DFT results

Sr3P6O6N8 (P-3), at 300 K | r2SCAN meta-GGA | frequency below which heat is carried in 100 nm grains (50%): 98 cm-1 | frequency below which heat is carried in 100 nm grains (90%): 538 cm-1